{"compound": "a-Al₂O₃ functionalized with OH at 7.2 groups/nm²", "system": "surface Al atom (bonded to 5 O, and to N of the adsorbate; 1.8 Å below the adsorbate-free surface's top heavy atom) beside intact adsorbed NMe3, θ = 0.90 nm⁻²", "method": "r2SCAN on r2SCAN+rVV10 geometries", "remark": "one small patch, and a learned potential made the glass; the surface is metastable, as it has a lower form", "ground-state QTAIM charge of Al [e]": 2.51, "Q_Bader of Al (final state, incl. core-hole charge) [e]": 2.90}